Computed values

crystal & symmetry & method & volume per atom [Å^3/atom] \\
\hline
Ag6Al & R-3, rhombohedral & MACE-MPA-0 (machine-learned potential) & 18 \\